{"compound": "Mo1 Pd1 Pt1", "space_group": "Imm2", "system": "(1 1 0) slab, 11.2-Å-thick slab", "method": "DFT (PBEsol)", "surface energy γ [J/m^2]": 2.30}
{"compound": "Fe1 Na2 O4 Tl1", "space_group": "P2/m", "method": "DFT (PBEsol)", "maximum atom-resolved spin moment [μ_B]": 3.753}
{"compound": "La2Pd5Si2", "space_group": "P4/mmm", "method": "DFT (PBEsol)", "electronic DOS in a window of about ±0.4 eV centered on the Fermi energy [states/eV per atom]": 0.475}
{"compound": "ZrRuIrAl", "space_group": "F-43m", "system": "Co substituting for Ru, 1 in 8", "method": "WC", "cell spin magnetic moment [μ_B]": 0.997, "maximum atom-resolved spin moment [μ_B]": 0.951}
{"compound": "Cl1 Cu6 O8 Y1", "space_group": "Fm3̄m", "system": "Zn_Cu, on 1 of 12 sublattice sites", "method": "HSE06 hybrid DFT", "electronic DOS in a window of about ±0.4 eV centered on the Fermi energy [states/eV per atom]": 0.314}
{"compound": "Hf8 Sn1", "space_group": "I4/mmm", "system": "(1 0 1) slab, 7.8-Å-thick slab", "method": "SCAN+rVV10", "work function φ [eV]": 3.64}
{"compound": "Ge1 O8 Ti1 Zr2", "space_group": "P1", "method": "HSE06 hybrid DFT", "calculated max. energy gap near E_F [eV]": 4.709, "calculated ε(lowest unoccupied) − ε(highest occupied) [eV]": 4.709}
{"compound": "double perovskite La₂CoPtO₆", "system": "(0 1 0) slab, 5.8-Å-thick slab", "method": "HSE06 hybrid DFT", "remark": "doubtful: it includes the strain energy of another functional's geometry", "surface energy γ [J/m^2]": 1.24}
{"compound": "ordered Rb₀.₈K₀.₂F", "space_group": "I4/m", "system": "(0 0 1) slab, 11.1-Å-thick slab", "method": "SCAN+rVV10", "remark": "doubtful: it includes the strain energy of another functional's geometry", "surface energy γ [J/m^2]": 0.25}
{"compound": "MnFeCo3NiPd2", "space_group": "C2/m", "method": "PBEsol+DMFT", "largest long-lived d-shell local moment in the paramagnetic state [μ_B]": 3.474, "maximum equal-time d-shell moment [μ_B]": 3.639}
{"compound": "Mg1 S3 Zn2", "space_group": "Cmc2₁", "system": "neutral Oᵢ, supercell size: 48 atoms, reference: pure elements", "method": "r2SCAN+D4", "formation energy [eV]": -0.70}
{"compound": "Fe1 Pd6 Zn5", "space_group": "C2/m", "system": "(1 0 0) slab, 6.5-Å-thick slab", "method": "r2SCAN+rVV10", "magnetization M [Bohr magnetons per atom]": 0.31}
{"compound": "delafossite PdCoO₂", "space_group": "R3̄m", "method": "PBEsol+DMFT", "largest long-lived d-shell local moment in the paramagnetic state [μ_B]": 0.091, "maximum equal-time d-shell moment [μ_B]": 1.032}
{"compound": "Ga2Al2AsSb3", "space_group": "Cm", "system": "P substituting for Sb (site 4 of 6), 1 in 18", "method": "MS-PBEl", "calculated ε(lowest unoccupied) − ε(highest occupied) [eV]": 0.000}
{"compound": "Co2 Ni1 Pd3", "space_group": "P3m1", "system": "(112̄0) slab, 7.9-Å-thick slab", "method": "HSE06 hybrid DFT", "work function φ [eV]": 4.50}
{"compound": "Cl6 La1 Rb3", "space_group": "R3̄", "system": "S_Cl, on 1 of 18 sublattice sites", "method": "DFT (PBEsol)", "cell spin magnetic moment [μ_B]": 1, "maximum atom-resolved spin moment [μ_B]": 0.743}
{"compound": "Bi2 O6 Sc1 Y1", "space_group": "P1", "method": "SevenNet-0 (machine-learned potential)", "G_H [GPa]": 36.78, "VRH Young's modulus [GPa]": 98.81, "maximum phonon frequency at Γ (simulation cell) [1/cm]": 552.6, "mixing enthalpy with respect to R3̄ Y₃ScO₆ and R3̄ Bi₃ScO₆ [meV/atom]": 6.869, "ν_H": 0.343, "polycrystalline longitudinal sound velocity [km s⁻¹]": 4.719}
{"compound": "Mg1 Nb2 Rh3", "space_group": "P4/mmm", "system": "(1 0 1) slab, 11.2-Å-thick slab", "method": "r2SCAN meta-GGA", "mean nearest-neighbor separation [Å]": 2.626, "film thickness (nucleus to nucleus) [Å]": 10.23, "shortest interatomic distance [Å]": 2.461}
{"compound": "β-bismuth(III) fluoride", "method": "HSE06 hybrid DFT", "calculated max. energy gap near E_F [eV]": 5.981, "calculated ε(lowest unoccupied) − ε(highest occupied) [eV]": 5.981}
{"compound": "Be2 Hg1 Te6 Zn3", "space_group": "Cm", "system": "S_Te (site 6 of 6), on 1 of 18 sublattice sites", "method": "DD-RSH-CAM", "calculated max. energy gap near E_F [eV]": 2.044, "calculated ε(lowest unoccupied) − ε(highest occupied) [eV]": 2.044}
{"compound": "barium carbonate", "space_group": "Ama2", "system": "Na_Ba, on 1 of 6 sublattice sites", "method": "RS-DDH", "calculated max. energy gap near E_F [eV]": 6.507, "cell spin magnetic moment [μ_B]": 1, "maximum atom-resolved spin moment [μ_B]": 0.133}
{"compound": "D022 titanium trialuminide", "system": "Bi substitutional on Al (site 2 of 2), 1 in 27", "method": "r2SCAN+SOC", "substitutional energy [eV]": 1.62}
{"compound": "Ge1 Mg3 Rh3", "space_group": "R3̄m", "method": "r2SCAN meta-GGA", "electronic DOS in a window of about ±0.4 eV centered on the Fermi energy [states/eV per atom]": 0.203}
{"compound": "Ag1 Pd1 Zr1", "space_group": "P4/nmm", "system": "W_Zr, on 1 of 8 sublattice sites", "method": "r2SCAN+SOC", "remark": "doubtful", "substitutional energy [eV]": 1.36}
{"compound": "Mo8 Nb1", "space_group": "I4/mmm", "method": "PET-OMAD-S (machine-learned potential)", "remark": "without LO-TO splitting", "maximum zone-center phonon frequency (no LO-TO splitting) [1/cm]": 256}
{"compound": "Co1 Ge1 Ir1 Ti1", "space_group": "I4̄m2", "system": "neutral Ti_Ge, 32 atoms per supercell", "method": "r2SCAN meta-GGA", "average outward relaxation of the first-neighbor shell around the defect [Å]": 0.013, "maximum host-atom displacement [Å]": 0.088}
{"compound": "NaCl-type calcium monotelluride", "method": "GAM", "polycrystalline longitudinal sound velocity [km s⁻¹]": 3.883, "polycrystalline transverse sound velocity [km s⁻¹]": 2.290, "θ_D from the mean sound velocity [K]": 232.4}
{"compound": "Au9 Sn1", "space_group": "C2/m", "method": "r2SCAN meta-GGA", "E_form [eV atom⁻¹]": 0.00}
{"compound": "N2 Se1 Th2", "space_group": "P3̄m1", "system": "S_Se, on 1 of 6 sublattice sites", "method": "r2SCAN meta-GGA", "cell length a [Å]": 4.037, "c [Å]": 7.155, "mean distance between the dopant and its 12 nearest neighbours [Å]": 3.326, "atomic volume change ΔΩ/Ω_0 [%]": -0.707}
{"compound": "Ni3 Ru1 Si4 Ti4", "space_group": "Pm", "system": "neutral Ru_Ti (site 1 of 4), 24 atoms per supercell", "method": "r2SCAN meta-GGA", "average outward relaxation of the first-neighbor shell around the defect [Å]": -0.022, "maximum host-atom displacement [Å]": 0.079}
{"compound": "Ir1 Pt1", "space_group": "P4/nmm", "system": "Rh_Ir, on 1 of 16 sublattice sites", "method": "MS-B86bl", "remark": "doubtful: it includes the strain energy of another functional's geometry", "substitutional energy [eV]": -0.17}
{"compound": "H1 Mg1 N1", "space_group": "Ama2", "system": "(1 1 0) slab, 5.3-Å-thick slab", "method": "HISS", "calculated minimum vertical band gap [eV]": 3.689}